Tc(Si) in 4H-silicon carbide (space group P63mc) (4H polytype, charge +1, spin 1, on the quasi-cubic site of Si, about C3v symmetry, nucleus: C with 3 Si at 1.89 to 1.91 Å and 1 Tc at 1.97 Å, 1.97 Å from the atom with the most spin, mean of 3 alike) was studied in r²SCAN on HSE06 geometries (remark: in a test radical the isotropic part was over 25% off the all-electron value), where its isotropic ¹³C hyperfine coupling a equals -8.34 MHz and its axial ¹³C hyperfine coupling b (A∥ = a + 2b) equals -1.12 MHz.
Within LAK on r²SCAN geometries, a Ga atom (bonded to 4 O; 3.96 Å from the defect) at an O vacancy (charge 0; the missing O was bonded to 2 Ga and 1 Zn; nearest metals Ga at 1.5 Å, Ga at 1.7 Å, Zn at 2.5 Å, Ga at 3.5 Å and Ga at 3.8 Å) in amorphous Ga-Zn oxide (Ga:Zn = 1:1) (remark: such values missed their lab check; a learned potential made the glass) is found to have a quadrupole coupling C_Q of ⁷¹Ga of -16.8 MHz.